monoclinic PdInF<sub>6</sub> (palladium indium fluoride) [P2<sub>1</sub>/c] by r²SCAN => V/N 13.9 Å³ per atom
cubic Mn<sub>7</sub>Ge (manganese germanide) [Fm-3m] by r²SCAN => magnetic moment per atom 3.33 μ_B/atom
rhombohedral Ir<sub>3</sub>PbB (iridium lead boride) [R-3m] by MACE-MPA-0 (machine-learned potential) (remark: without LO-TO splitting) => maximum zone-center phonon frequency (no LO-TO splitting) 523 cm^-1
rhombohedral As (arsenic) [R-3m] by MN12-SX => calculated band gap 2.02 eV [measured: As (grey amorphous): band gap 1.2 eV (300 K)]
orthorhombic Ta-Ni-Ga compound TaNiGa [Cmcm], (010) in-plane biaxial strain of -1% by EV93 => density of states within about 0.2 eV of the Fermi energy 0.430 states/eV per atom
trigonal TiMo<sub>2</sub>Se<sub>6</sub> (titanium molybdenum selenide) [P3m1], [1-100], [11-20] shear strain component = +5.4% by v2-sregTM (remark: doubtful: the average over energy may be far from the value at the Fermi level itself, and can even change the other way) => density of states within about 0.2 eV of the Fermi energy 0.153 states/eV per atom
monoclinic Sn<sub>2</sub>Sb<sub>2</sub>Te<sub>3</sub>S<sub>2</sub> [Cm], (100) in-plane biaxial strain of -4.5% by LDA => V/N 27.1 Å³ per atom
trigonal Al<sub>3</sub>PAs<sub>2</sub> [P-3m1] by PET-OMAD-S (machine-learned potential) => C<sub>44</sub> 60.77 GPa, ν<sub>VRH</sub> 0.314, polycrystalline longitudinal sound velocity 5.942 km/s, polycrystalline transverse sound velocity 3.093 km/s, θ<sub>D</sub> from the mean sound velocity 398.4 K